Relaxed structures from a DFT study of CF adsorbed on α-cristobalite SiO2(101) with 2.4 OSiMe3 and 2.4 OH per nm²

They can include metastable forms and reference structures, such as a clean host or a free molecule. Learned potentials proposed many of the starting structures, and made any amorphous part.

A slab (C13FH48O64Si36, net moment 1 μB), relaxed in r2SCAN+rVV10 with the first 40 atoms held:
162
Lattice="12.8567 0 0 -2.0524 12.6918 0 0 0 29" pbc="T T F"
H 7.08 2.814 5
H 3.353 5.987 5
H -0.375 9.16 5
H 8.755 12.333 5
H 1.73 0.184 5.474
H 10.859 3.357 5.474
H 7.132 6.53 5.474
H 3.405 9.703 5.474
O 5.86 1.102 6.332
O 2.133 4.275 6.332
O 11.262 7.448 6.332
O 7.535 10.621 6.332
Si 6.589 2.542 6.355
Si 2.862 5.715 6.355
Si -0.866 8.888 6.355
Si 8.264 12.061 6.355
Si 2.254 0.294 6.843
O 9.267 0.518 6.773
Si 11.383 3.467 6.843
O 5.539 3.691 6.773
Si 7.656 6.64 6.843
O 1.812 6.864 6.773
Si 3.929 9.813 6.843
O 10.941 10.037 6.773
O 0 2.816 6.898
O 9.129 5.989 6.898
O 5.402 9.162 6.898
O 1.675 12.335 6.898
Si 5.232 0.017 7.345
O 2.383 1.84 7.29
Si 1.505 3.19 7.345
O 11.512 5.013 7.29
Si 10.634 6.363 7.345
O 7.785 8.186 7.29
Si 6.907 9.536 7.345
O 4.058 11.358 7.29
O 7.806 2.577 7.414
O 4.078 5.75 7.414
O 0.351 8.923 7.414
O 9.48 12.096 7.414
Si 9.104 1.722 7.835
Si 5.377 4.892 7.847
Si 1.649 8.067 7.837
O 10.41 2.672 7.866
O 6.681 5.846 7.866
O 2.956 9.016 7.866
Si 10.779 11.235 7.851
O -0.775 12.193 7.866
O 5.274 0.631 8.838
O 1.513 3.806 8.849
O 10.669 7.008 8.826
O 6.942 10.158 8.843
O 8.886 1.122 9.31
O 5.188 4.297 9.335
O 1.432 7.462 9.313
O 10.601 10.625 9.337
O 9.621 5.078 10.225
Si 4.837 0.215 10.337
O 0.49 1.917 10.335
Si 10.25 6.565 10.318
O 5.86 8.248 10.251
Si 6.504 9.727 10.337
O 2.121 11.435 10.278
Si 1.129 3.401 10.368
O 11.105 0.582 10.649
Si 9.607 1.167 10.749
O 7.386 3.77 10.727
O 3.642 6.905 10.658
Si 5.878 4.338 10.797
Si 2.157 7.526 10.751
O -0.101 10.085 10.818
Si -1.608 10.664 10.818
O 3.75 1.275 10.876
O 9.134 7.573 10.908
O 5.402 10.749 10.932
O 0.034 4.414 10.999
O 6.125 0.268 11.308
Si 12.558 0.883 11.295
O 9.703 2.679 11.322
O 2.428 3.475 11.321
Si 8.885 4.069 11.258
O 11.539 6.633 11.283
Si 5.107 7.23 11.259
O 2.264 9.041 11.301
O 7.766 9.763 11.342
Si 1.406 10.418 11.319
O 5.949 5.856 11.368
O -1.544 12.181 11.38
O 8.738 0.255 11.744
O 5.011 3.427 11.799
O 1.285 6.639 11.77
O 10.346 9.758 11.804
Si 5.319 12.086 11.844
Si 3.648 2.554 11.856
Si -0.078 5.778 11.866
Si 8.998 8.866 11.876
O 12.452 1.434 12.82
O 8.921 4.669 12.763
O 5.038 7.832 12.765
O 1.46 11.03 12.811
H 8.429 5.476 12.939
H 4.639 8.7 12.888
H 12.094 2.316 12.961
H 0.638 11.279 13.263
O 3.39 2.068 13.361
O -0.312 5.474 13.43
O 8.745 8.378 13.381
O 5.14 11.703 13.395
H 0.036 8.582 13.488
H 7.635 2.146 13.641
H 11.192 8.303 13.885
H 5.95 1.736 13.97
H 3.895 5.005 14.236
H 9.868 0.367 14.305
H 6.858 6.056 14.322
C -0.647 8.219 14.262
H 6.369 9.871 14.312
F 10.566 11.429 14.269
C 6.962 1.691 14.375
H 0.925 3.661 14.405
H 2.261 6.875 14.528
C -1.045 11.437 14.477
H 5.25 4.012 14.764
Si -0.167 6.481 14.753
Si 5.426 12.633 14.753
Si 3.178 2.707 14.877
Si 8.068 8.137 14.874
C 4.207 4.259 14.971
H 8.436 5.639 15.032
H 0.832 2.028 15.068
C 1.359 2.983 15.141
C 7.606 6.344 15.069
H 5.644 8.502 15.147
H -0.539 8.879 15.129
C 6.524 9.146 15.11
C 7.251 12.648 15.146
H 7 2.315 15.272
C 1.595 6.569 15.338
H 7.652 11.66 15.372
H 1.958 5.623 15.736
H 10.552 5.702 15.73
H 3.371 11.781 15.795
H 3.297 0.485 15.945
H 9.491 0.598 16.012
H 4.161 4.727 15.957
H 7.121 6.224 16.043
H 4.825 1.346 16.149
C 3.744 1.464 16.136
H 1.17 3.393 16.137
C 11.592 5.737 16.056
H 1.674 7.319 16.13
H 10.233 8.093 16.13
H 6.585 9.692 16.053
H 9.543 9.718 16.078
C 4.412 11.866 16.109
C 9.303 8.655 16.169
H 11.909 4.71 16.255
H 4.77 10.864 16.344
H 11.637 6.29 16.997
H 4.442 12.459 17.026
H 3.43 1.78 17.134
H 8.863 8.506 17.16

A slab (C13FH48O64Si36, net moment 1 μB), relaxed in r2SCAN+rVV10 with the first 40 atoms held:
162
Lattice="12.8567 0 0 -2.0524 12.6918 0 0 0 29" pbc="T T F"
H 7.08 2.814 5
H 3.353 5.987 5
H -0.375 9.16 5
H 8.755 12.333 5
H 1.73 0.184 5.474
H 10.859 3.357 5.474
H 7.132 6.53 5.474
H 3.405 9.703 5.474
O 5.86 1.102 6.332
O 2.133 4.275 6.332
O 11.262 7.448 6.332
O 7.535 10.621 6.332
Si 6.589 2.542 6.355
Si 2.862 5.715 6.355
Si -0.866 8.888 6.355
Si 8.264 12.061 6.355
Si 2.254 0.294 6.843
O 9.267 0.518 6.773
Si 11.383 3.467 6.843
O 5.539 3.691 6.773
Si 7.656 6.64 6.843
O 1.812 6.864 6.773
Si 3.929 9.813 6.843
O 10.941 10.037 6.773
O 0 2.816 6.898
O 9.129 5.989 6.898
O 5.402 9.162 6.898
O 1.675 12.335 6.898
Si 5.232 0.017 7.345
O 2.383 1.84 7.29
Si 1.505 3.19 7.345
O 11.512 5.013 7.29
Si 10.634 6.363 7.345
O 7.785 8.186 7.29
Si 6.907 9.536 7.345
O 4.058 11.358 7.29
O 7.806 2.577 7.414
O 4.078 5.75 7.414
O 0.351 8.923 7.414
O 9.48 12.096 7.414
Si 9.104 1.723 7.833
Si 5.377 4.891 7.847
Si 1.649 8.068 7.84
O 10.411 2.671 7.866
O 6.681 5.845 7.866
O 2.956 9.017 7.866
Si 10.777 11.235 7.854
O -0.773 12.188 7.866
O 5.283 0.633 8.837
O 1.532 3.801 8.848
O 10.678 7.002 8.828
O 6.918 10.149 8.85
O 8.882 1.122 9.306
O 5.181 4.292 9.332
O 1.433 7.485 9.325
O 10.583 10.641 9.344
O 9.594 5.07 10.201
O 2.117 11.405 10.232
Si 4.837 0.188 10.321
O 0.491 1.879 10.285
Si 10.243 6.549 10.314
O 5.862 8.23 10.277
Si 1.125 3.365 10.351
Si 6.498 9.715 10.351
O 11.096 0.576 10.652
Si 9.601 1.166 10.746
O 7.371 3.757 10.738
O 3.627 6.93 10.692
Si 5.861 4.318 10.799
Si 2.13 7.516 10.779
O -0.119 10.097 10.789
Si -1.63 10.67 10.83
O 3.725 1.214 10.877
O 9.136 7.569 10.895
O 0.017 4.372 10.961
O 5.396 10.724 10.973
O 6.101 0.229 11.318
Si 12.552 0.886 11.288
O 9.693 2.678 11.32
O 2.407 3.423 11.33
Si 8.873 4.068 11.252
O 11.523 6.582 11.291
Si 5.101 7.22 11.289
O 7.772 9.761 11.335
Si 1.384 10.414 11.281
O 5.915 5.829 11.385
O 2.2 9.024 11.377
O -1.554 12.181 11.407
O 8.723 0.252 11.728
Si 3.635 2.505 11.849
O 4.993 3.379 11.778
O 1.264 6.589 11.762
O 10.341 9.747 11.811
Si -0.094 5.716 11.859
Si 8.995 8.853 11.875
Si 5.315 12.077 11.866
O 12.46 1.5 12.785
O 8.925 4.683 12.75
O 5.056 7.806 12.8
O 1.435 11.062 12.78
H 12.096 2.383 12.9
H 8.441 5.496 12.927
H 1.072 11.939 12.948
H 4.649 8.664 12.955
O 3.396 1.978 13.347
O -0.309 5.347 13.407
O 8.716 8.337 13.363
H -0.106 8.414 13.433
O 5.15 11.754 13.431
H 7.726 2.211 13.569
H 11.07 8.083 13.854
H 6.061 1.799 13.983
H 9.991 0.487 14.133
H 3.805 4.956 14.154
C -0.765 8.05 14.227
C 7.091 1.769 14.342
H 6.767 6.079 14.272
H 6.365 9.863 14.254
H 0.922 3.549 14.441
F 3.041 9.594 14.452
H 2.189 6.797 14.599
Si 7.63 0.028 14.735
H 5.216 4.029 14.664
Si -0.237 6.347 14.75
Si 3.197 2.645 14.865
C 4.168 4.236 14.892
Si 8.04 8.116 14.861
C 2.009 10.245 14.875
C 9.48 0.014 14.974
H 8.314 5.612 15.022
C 7.504 6.342 15.038
H 0.868 1.905 15.078
H -0.677 8.76 15.051
C 6.551 9.204 15.102
H 7.834 11.7 15.088
H 7.164 2.415 15.222
C 1.378 2.867 15.16
H 5.653 8.605 15.259
C 1.505 6.473 15.387
H 10.482 5.482 15.647
H 1.879 5.537 15.8
H 3.513 0.428 15.919
H 9.738 0.579 15.875
H 4.128 4.721 15.87
C 11.511 5.541 16.007
H 6.995 6.236 16
H 9.666 9.586 16.004
H 6.697 9.832 15.982
H 3.625 11.952 16.032
C 3.857 1.446 16.118
H 4.946 1.434 16.141
H 1.198 3.26 16.165
H 11.852 4.52 16.194
H 1.539 7.228 16.178
H 10.162 7.901 16.164
C 9.302 8.566 16.153
C 4.695 12.048 16.225
H 5.068 11.064 16.506
H 11.511 6.074 16.96
H 6.878 0.023 17.081
H 3.508 1.724 17.116
H 8.831 8.524 17.14

A slab (C13FH48O64Si36, net moment 1 μB), relaxed in r2SCAN+rVV10 with the first 40 atoms held:
162
Lattice="12.8567 0 0 -2.0524 12.6918 0 0 0 29" pbc="T T F"
H 7.08 2.814 5
H 3.353 5.987 5
H -0.375 9.16 5
H 8.755 12.333 5
H 1.73 0.184 5.474
H 10.859 3.357 5.474
H 7.132 6.53 5.474
H 3.405 9.703 5.474
O 5.86 1.102 6.332
O 2.133 4.275 6.332
O 11.262 7.448 6.332
O 7.535 10.621 6.332
Si 6.589 2.542 6.355
Si 2.862 5.715 6.355
Si -0.866 8.888 6.355
Si 8.264 12.061 6.355
Si 2.254 0.294 6.843
O 9.267 0.518 6.773
Si 11.383 3.467 6.843
O 5.539 3.691 6.773
Si 7.656 6.64 6.843
O 1.812 6.864 6.773
Si 3.929 9.813 6.843
O 10.941 10.037 6.773
O 0 2.816 6.898
O 9.129 5.989 6.898
O 5.402 9.162 6.898
O 1.675 12.335 6.898
Si 5.232 0.017 7.345
O 2.383 1.84 7.29
Si 1.505 3.19 7.345
O 11.512 5.013 7.29
Si 10.634 6.363 7.345
O 7.785 8.186 7.29
Si 6.907 9.536 7.345
O 4.058 11.358 7.29
O 7.806 2.577 7.414
O 4.078 5.75 7.414
O 0.351 8.923 7.414
O 9.48 12.096 7.414
Si 9.104 1.721 7.836
Si 5.378 4.891 7.849
Si 1.649 8.07 7.837
O 10.409 2.672 7.867
O 6.682 5.845 7.866
O 2.958 9.016 7.865
Si 10.777 11.234 7.852
O -0.775 12.191 7.865
O 5.277 0.642 8.834
O 1.501 3.807 8.85
O 10.667 6.998 8.829
O 6.953 10.154 8.841
O 8.884 1.115 9.311
O 5.198 4.297 9.341
O 1.43 7.49 9.321
O 10.585 10.628 9.336
O 9.579 5.096 10.246
O 2.082 11.434 10.224
Si 4.817 0.206 10.318
O 0.432 1.923 10.309
Si 10.231 6.578 10.324
O 5.873 8.239 10.253
Si 6.504 9.725 10.331
Si 1.087 3.398 10.361
O 11.079 0.549 10.688
O 3.631 6.946 10.671
Si 9.588 1.153 10.759
O 7.359 3.775 10.809
Si 5.846 4.34 10.822
Si 2.138 7.547 10.768
O -0.117 10.076 10.789
Si -1.618 10.672 10.816
O 3.719 1.249 10.872
O 9.126 7.609 10.886
O 5.386 10.751 10.886
O 0.005 4.422 10.995
O 6.081 0.237 11.317
Si 12.545 0.876 11.297
O 9.7 2.677 11.306
O 2.384 3.451 11.32
Si 8.878 4.062 11.271
O 11.514 6.633 11.295
Si 5.099 7.249 11.273
Si 1.379 10.435 11.293
O 5.905 5.853 11.397
O 2.225 9.056 11.353
O 7.749 9.783 11.354
O -1.519 12.195 11.355
O 8.688 0.266 11.751
Si 3.605 2.533 11.848
O 4.962 3.414 11.798
O 1.27 6.635 11.761
O 10.329 9.787 11.812
Si 5.291 12.061 11.834
Si -0.097 5.782 11.873
Si 8.988 8.885 11.878
O 12.478 1.427 12.817
O 8.991 4.65 12.792
O 5.041 7.865 12.772
O 1.418 11.075 12.784
H 4.684 8.75 12.895
H 1.036 11.949 12.914
H 12.03 2.258 12.996
H 8.395 5.34 13.1
O 3.333 2.009 13.342
O -0.312 5.489 13.439
O 8.731 8.368 13.369
H 0.023 8.583 13.396
O 5.108 11.613 13.365
H 7.329 2.006 13.597
H 11.203 8.293 13.853
H 5.675 1.515 13.982
H 3.895 4.94 14.242
C -0.625 8.237 14.205
F 10.832 3.335 14.342
H 9.701 0.317 14.425
C 6.698 1.541 14.358
H 0.904 3.692 14.361
H 6.928 6.052 14.377
H 2.312 6.882 14.423
H 6.401 9.894 14.371
C 9.563 3.302 14.589
Si -0.119 6.529 14.737
H 5.231 3.914 14.762
Si 5.258 12.526 14.76
Si 3.116 2.66 14.864
Si 8.104 8.158 14.887
H 0.748 2.073 15.047
C 4.192 4.179 14.969
H -0.511 8.949 15.027
C 1.31 3.007 15.107
H 8.513 5.662 15.108
C 7.674 6.361 15.119
H 5.669 8.473 15.109
C 6.539 9.13 15.134
H 6.736 2.192 15.234
C 1.664 6.613 15.261
C 7.051 12.635 15.26
H 7.475 11.685 15.585
H 2.025 5.677 15.683
H 3.177 11.588 15.673
H 10.646 5.767 15.848
H 3.129 0.426 15.915
H 9.627 9.785 15.941
H 4.152 4.638 15.959
H 1.775 7.388 16.024
C 4.205 11.673 16.032
H 9.21 0.658 16.082
C 3.607 1.387 16.125
H 1.139 3.441 16.096
C 11.701 5.838 16.118
H 7.186 6.243 16.092
H 10.281 8.158 16.113
C 9.363 8.741 16.127
H 6.564 9.624 16.107
H 4.681 1.225 16.18
H 4.571 10.665 16.23
H 12.04 4.832 16.376
H 11.781 6.457 17.016
H 4.188 12.218 16.979
H 3.265 1.708 17.113
H 8.939 8.679 17.133

A slab (C13FH48O64Si36, net moment 1 μB), relaxed in r2SCAN+rVV10 with the first 40 atoms held:
162
Lattice="12.8567 0 0 -2.0524 12.6918 0 0 0 29" pbc="T T F"
H 7.08 2.814 5
H 3.353 5.987 5
H -0.375 9.16 5
H 8.755 12.333 5
H 1.73 0.184 5.474
H 10.859 3.357 5.474
H 7.132 6.53 5.474
H 3.405 9.703 5.474
O 5.86 1.102 6.332
O 2.133 4.275 6.332
O 11.262 7.448 6.332
O 7.535 10.621 6.332
Si 6.589 2.542 6.355
Si 2.862 5.715 6.355
Si -0.866 8.888 6.355
Si 8.264 12.061 6.355
Si 2.254 0.294 6.843
O 9.267 0.518 6.773
Si 11.383 3.467 6.843
O 5.539 3.691 6.773
Si 7.656 6.64 6.843
O 1.812 6.864 6.773
Si 3.929 9.813 6.843
O 10.941 10.037 6.773
O 0 2.816 6.898
O 9.129 5.989 6.898
O 5.402 9.162 6.898
O 1.675 12.335 6.898
Si 5.232 0.017 7.345
O 2.383 1.84 7.29
Si 1.505 3.19 7.345
O 11.512 5.013 7.29
Si 10.634 6.363 7.345
O 7.785 8.186 7.29
Si 6.907 9.536 7.345
O 4.058 11.358 7.29
O 7.806 2.577 7.414
O 4.078 5.75 7.414
O 0.351 8.923 7.414
O 9.48 12.096 7.414
Si 9.104 1.722 7.834
Si 5.376 4.891 7.848
Si 1.648 8.068 7.84
O 10.411 2.671 7.866
O 6.681 5.845 7.866
O 2.957 9.015 7.866
Si 10.778 11.235 7.855
O -0.773 12.189 7.865
O 5.272 0.631 8.837
O 1.537 3.812 8.844
O 10.673 7 8.829
O 6.939 10.142 8.85
O 8.88 1.121 9.308
O 5.179 4.296 9.335
O 1.422 7.489 9.325
O 10.582 10.647 9.348
O 0.445 1.901 10.24
O 9.546 5.098 10.211
O 2.08 11.421 10.245
Si 4.803 0.199 10.318
Si 1.095 3.38 10.337
Si 10.216 6.569 10.315
O 5.83 8.247 10.275
Si 6.482 9.724 10.343
O 11.069 0.572 10.692
O 3.601 6.932 10.701
Si 9.58 1.181 10.757
O 7.344 3.761 10.779
Si 5.836 4.333 10.812
Si 2.107 7.532 10.783
O -0.138 10.099 10.82
Si -1.641 10.689 10.839
O 3.699 1.243 10.859
O -0.011 4.401 10.929
O 9.12 7.611 10.877
O 5.38 10.765 10.905
O 6.062 0.251 11.324
Si 12.542 0.909 11.273
O 9.685 2.699 11.308
O 2.356 3.424 11.345
Si 8.853 4.082 11.266
O 11.486 6.597 11.306
Si 5.074 7.236 11.29
Si 1.366 10.432 11.317
O 5.895 5.848 11.387
O 2.189 9.039 11.377
O 7.727 9.768 11.369
O -1.559 12.209 11.397
O 8.678 0.289 11.743
Si 3.598 2.518 11.849
O 4.946 3.41 11.788
O 1.231 6.612 11.766
O 10.305 9.792 11.824
Si 5.282 12.088 11.832
Si -0.12 5.73 11.85
Si 8.975 8.873 11.884
O 12.496 1.563 12.756
O 8.93 4.684 12.768
O 5.027 7.831 12.799
O 1.421 11.067 12.809
H 12.114 2.44 12.864
H 4.59 8.676 12.945
H 1.084 11.958 12.943
H 8.431 5.481 12.969
O 3.367 1.975 13.345
O -0.329 5.331 13.392
O 8.724 8.336 13.371
O 5.115 11.683 13.38
H 8.073 11.49 13.451
H 7.62 2.116 13.648
H -0.082 8.41 13.563
H 11.072 8.085 13.89
H 5.94 1.735 14.04
H 11.162 0.073 14.106
H 6.687 6.095 14.129
H 3.785 4.935 14.203
H 6.304 9.765 14.179
C -0.782 8.013 14.305
C 6.968 1.67 14.402
H 0.869 3.535 14.428
C 8.391 11.981 14.371
H 5.177 3.988 14.726
H 2.135 6.752 14.688
Si 5.406 12.596 14.741
Si -0.288 6.281 14.769
Si 8.003 8.079 14.845
Si 3.139 2.623 14.867
C 4.127 4.201 14.937
C 7.377 6.327 14.945
H 0.81 1.885 15.048
H 8.157 5.566 14.991
H 8.927 11.246 14.986
C 1.319 2.847 15.144
C 6.574 9.24 15.094
C 7.228 12.537 15.085
H -0.73 8.674 15.174
H 7.055 2.277 15.307
C 1.44 6.39 15.45
H 5.692 8.693 15.433
H 10.412 5.371 15.567
H 1.816 5.445 15.833
H 6.819 9.994 15.844
H 3.341 0.406 15.942
H 4.072 4.672 15.921
H 6.795 6.237 15.868
H 3.374 11.787 15.864
C 11.429 5.421 15.961
C 3.749 1.402 16.127
H 11.77 4.394 16.11
H 9.678 9.382 16.131
C 4.43 11.85 16.133
F 9.633 0.501 16.244
H 4.834 1.327 16.154
H 1.132 3.227 16.151
H 10.062 7.662 16.193
C 9.246 8.381 16.195
H 1.451 7.113 16.271
H 4.78 10.844 16.359
H 11.398 5.907 16.938
H 4.513 12.45 17.041
H 3.413 1.711 17.12
H 8.736 8.305 17.16

A slab (C13FH48O64Si36, net moment 1 μB), relaxed in r2SCAN+rVV10 with the first 40 atoms held:
162
Lattice="12.8567 0 0 -2.0524 12.6918 0 0 0 29" pbc="T T F"
H 7.08 2.814 5
H 3.353 5.987 5
H -0.375 9.16 5
H 8.755 12.333 5
H 1.73 0.184 5.474
H 10.859 3.357 5.474
H 7.132 6.53 5.474
H 3.405 9.703 5.474
O 5.86 1.102 6.332
O 2.133 4.275 6.332
O 11.262 7.448 6.332
O 7.535 10.621 6.332
Si 6.589 2.542 6.355
Si 2.862 5.715 6.355
Si -0.866 8.888 6.355
Si 8.264 12.061 6.355
Si 2.254 0.294 6.843
O 9.267 0.518 6.773
Si 11.383 3.467 6.843
O 5.539 3.691 6.773
Si 7.656 6.64 6.843
O 1.812 6.864 6.773
Si 3.929 9.813 6.843
O 10.941 10.037 6.773
O 0 2.816 6.898
O 9.129 5.989 6.898
O 5.402 9.162 6.898
O 1.675 12.335 6.898
Si 5.232 0.017 7.345
O 2.383 1.84 7.29
Si 1.505 3.19 7.345
O 11.512 5.013 7.29
Si 10.634 6.363 7.345
O 7.785 8.186 7.29
Si 6.907 9.536 7.345
O 4.058 11.358 7.29
O 7.806 2.577 7.414
O 4.078 5.75 7.414
O 0.351 8.923 7.414
O 9.48 12.096 7.414
Si 9.104 1.724 7.832
Si 5.377 4.892 7.848
Si 1.647 8.065 7.836
O 10.411 2.671 7.866
O 6.681 5.846 7.865
O 2.953 9.017 7.867
Si 10.779 11.235 7.854
O -0.773 12.19 7.865
O 5.289 0.641 8.832
O 1.541 3.807 8.845
O 10.685 7.003 8.827
O 6.904 10.141 8.856
O 8.88 1.13 9.308
O 5.185 4.294 9.335
O 1.417 7.445 9.304
O 10.595 10.647 9.349
O 9.537 5.114 10.203
O 2.057 11.469 10.244
Si 4.807 0.236 10.314
O 0.443 1.92 10.273
Si 1.094 3.397 10.343
Si 10.212 6.581 10.31
O 5.788 8.28 10.311
Si 6.458 9.748 10.364
O 11.07 0.582 10.683
O 3.595 6.89 10.704
Si 9.584 1.198 10.753
O 3.709 1.299 10.827
O 7.346 3.76 10.786
Si 5.846 4.353 10.809
Si 2.109 7.511 10.757
O 9.116 7.633 10.85
O -0.131 10.112 10.846
Si -1.636 10.699 10.842
O -0.01 4.433 10.91
O 5.38 10.798 10.965
O 6.047 0.272 11.341
Si 12.534 0.915 11.288
O 9.699 2.719 11.302
Si 8.855 4.096 11.262
O 11.467 6.607 11.322
Si 5.055 7.237 11.311
O 2.221 9.042 11.266
Si 1.392 10.423 11.282
O 2.349 3.455 11.358
O 5.929 5.874 11.359
O 7.727 9.787 11.361
O -1.558 12.219 11.396
O 8.675 0.326 11.744
Si 3.603 2.553 11.841
O 4.943 3.456 11.8
O 1.212 6.649 11.774
O 10.308 9.8 11.822
Si -0.127 5.747 11.85
Si 8.972 8.888 11.865
Si 5.277 12.133 11.875
O 12.46 1.54 12.782
O 8.932 4.707 12.763
O 4.987 7.79 12.826
O 1.517 10.981 12.812
H 12.101 2.427 12.889
H 8.425 5.502 12.954
H 1.291 11.897 13.007
H 4.332 8.462 13.09
O 3.383 1.976 13.326
O 8.732 8.334 13.348
O -0.323 5.317 13.387
H 7.685 2.324 13.5
O 5.119 11.846 13.453
H -0.05 8.381 13.632
H 11.083 8.081 13.889
H 6.07 1.877 14.04
H 6.621 6.18 14.085
H 6.16 9.677 14.084
H 3.727 4.927 14.234
C 2.805 9.347 14.206
H 7.966 11.983 14.167
H 10.011 1.042 14.274
C 7.125 1.874 14.322
C -0.786 7.985 14.338
H 0.871 3.462 14.484
Si 7.733 0.147 14.681
C 9.606 0.135 14.725
H 5.152 4.025 14.743
Si -0.333 6.237 14.782
H 2.095 6.652 14.809
Si 7.978 8.133 14.811
Si 3.16 2.587 14.861
C 7.289 6.405 14.92
H 0.846 1.789 15.036
C 4.094 4.196 14.958
H 8.055 5.63 14.994
C 6.629 9.387 15.022
H 7.248 2.528 15.19
C 1.338 2.755 15.17
H -0.755 8.627 15.222
F 2.839 10.137 15.203
H 10.328 5.329 15.463
C 1.365 6.301 15.542
H 7.034 10.283 15.491
H 9.984 0.075 15.749
H 5.846 8.992 15.676
H 3.513 0.337 15.837
H 6.68 6.334 15.826
H 4.021 4.65 15.949
H 1.704 5.345 15.935
C 11.325 5.362 15.905
H 11.656 4.329 16.045
C 3.852 1.351 16.065
H 4.941 1.354 16.067
H 9.678 9.405 16.071
H 1.15 3.093 16.192
H 10.005 7.674 16.205
C 9.214 8.421 16.173
H 3.896 12.156 16.274
C 4.982 12.232 16.298
H 1.357 7.021 16.367
H 5.38 11.259 16.582
H 11.254 5.825 16.891
H 7.298 0.252 17.086
H 3.519 1.586 17.079
H 8.692 8.399 17.135

A slab (C13FH48O64Si36, net moment 1 μB), relaxed in r2SCAN+rVV10 with the first 40 atoms held:
162
Lattice="12.8567 0 0 -2.0524 12.6918 0 0 0 29" pbc="T T F"
H 7.08 2.814 5
H 3.353 5.987 5
H -0.375 9.16 5
H 8.755 12.333 5
H 1.73 0.184 5.474
H 10.859 3.357 5.474
H 7.132 6.53 5.474
H 3.405 9.703 5.474
O 5.86 1.102 6.332
O 2.133 4.275 6.332
O 11.262 7.448 6.332
O 7.535 10.621 6.332
Si 6.589 2.542 6.355
Si 2.862 5.715 6.355
Si -0.866 8.888 6.355
Si 8.264 12.061 6.355
Si 2.254 0.294 6.843
O 9.267 0.518 6.773
Si 11.383 3.467 6.843
O 5.539 3.691 6.773
Si 7.656 6.64 6.843
O 1.812 6.864 6.773
Si 3.929 9.813 6.843
O 10.941 10.037 6.773
O 0 2.816 6.898
O 9.129 5.989 6.898
O 5.402 9.162 6.898
O 1.675 12.335 6.898
Si 5.232 0.017 7.345
O 2.383 1.84 7.29
Si 1.505 3.19 7.345
O 11.512 5.013 7.29
Si 10.634 6.363 7.345
O 7.785 8.186 7.29
Si 6.907 9.536 7.345
O 4.058 11.358 7.29
O 7.806 2.577 7.414
O 4.078 5.75 7.414
O 0.351 8.923 7.414
O 9.48 12.096 7.414
Si 9.104 1.722 7.835
Si 5.377 4.892 7.846
Si 1.649 8.068 7.841
O 10.41 2.671 7.866
O 6.682 5.845 7.866
O 2.957 9.016 7.866
Si 10.778 11.235 7.854
O -0.774 12.19 7.865
O 5.275 0.635 8.836
O 1.521 3.802 8.85
O 10.671 7.001 8.829
O 6.936 10.158 8.843
O 8.881 1.121 9.309
O 5.181 4.295 9.333
O 1.44 7.485 9.328
O 10.588 10.637 9.343
O 9.626 5.058 10.221
O 5.889 8.216 10.237
O 2.126 11.402 10.242
Si 4.843 0.183 10.323
O 0.5 1.883 10.305
Si 10.255 6.545 10.319
Si 6.513 9.705 10.335
Si 1.133 3.368 10.36
O 11.103 0.576 10.639
Si 9.604 1.154 10.747
O 7.383 3.767 10.72
O 3.644 6.942 10.685
Si 5.869 4.318 10.795
Si 2.145 7.524 10.778
O -0.108 10.094 10.786
Si -1.618 10.664 10.827
O 3.737 1.206 10.896
O 9.143 7.552 10.914
O 5.399 10.705 10.948
O 0.032 4.373 10.993
O 6.125 0.229 11.299
Si 12.554 0.878 11.291
O 9.686 2.661 11.334
O 2.43 3.431 11.317
Si 8.88 4.058 11.257
O 11.549 6.599 11.278
Si 5.124 7.227 11.267
O 7.779 9.751 11.33
Si 1.39 10.421 11.305
O 5.921 5.828 11.387
O 2.208 9.026 11.384
O -1.551 12.175 11.405
O 8.74 0.222 11.729
O 5.013 3.372 11.775
O 1.291 6.59 11.767
O 10.35 9.74 11.806
Si 5.323 12.055 11.844
Si 3.647 2.508 11.852
Si -0.076 5.734 11.864
Si 9.002 8.849 11.878
O 12.443 1.474 12.794
O 8.912 4.667 12.759
O 5.102 7.85 12.765
O 1.425 11.049 12.801
H 12.073 2.354 12.915
H 8.433 5.482 12.931
H 4.732 8.73 12.888
H 1.074 11.936 12.936
O 3.393 2.004 13.357
O -0.313 5.409 13.422
O 8.722 8.353 13.373
H -0.078 8.464 13.374
O 5.137 11.695 13.398
H 7.617 2.13 13.579
H 11.112 8.152 13.838
H 5.931 1.742 13.926
H 3.717 5.015 14.039
C -0.716 8.123 14.194
H 9.855 0.372 14.305
C 6.944 1.701 14.327
H 6.821 6.078 14.31
H 2.189 8.303 14.292
H 6.412 9.915 14.337
H 0.901 3.621 14.362
H 5.165 4.149 14.56
Si -0.211 6.422 14.746
Si 5.41 12.652 14.745
Si 3.165 2.739 14.842
C 4.116 4.338 14.8
H 3.481 7.214 14.819
Si 8.065 8.133 14.88
H 8.383 5.633 15.042
H -0.615 8.85 15.003
H 0.831 2.005 15.071
C 1.347 2.967 15.112
C 7.561 6.35 15.07
C 2.524 7.662 15.109
C 6.55 9.184 15.133
H 6.991 2.349 15.206
H 5.653 8.566 15.174
C 7.228 12.69 15.156
C 1.51 6.63 15.411
H 7.635 11.718 15.435
H 10.572 5.521 15.718
H 4.068 4.854 15.761
H 3.341 11.821 15.786
H 9.453 0.682 15.992
H 7.063 6.233 16.037
H 2.713 8.296 15.985
H 9.674 9.645 15.986
H 3.363 0.607 16.078
H 4.889 1.494 16.142
H 1.178 3.413 16.094
C 11.605 5.626 16.056
H 10.214 7.973 16.142
C 9.337 8.618 16.148
H 6.63 9.728 16.076
C 4.385 11.892 16.097
C 3.807 1.602 16.164
H 11.987 4.626 16.27
H 4.732 10.883 16.321
F 1.873 5.843 16.477
H 11.612 6.193 16.988
H 4.423 12.476 17.018
H 3.53 1.998 17.145
H 8.891 8.568 17.145
